Calculations on Pd4VTa3 [I4mm, tetragonal] with PET-OMat-S (machine-learned potential) yield a V/N of 16.2 Å³ per atom.

With evGW0@r2SCAN, we obtain for Zr2SnGeO8 [Cmmm] a calculated VBM–CBM gap of 3.72 eV.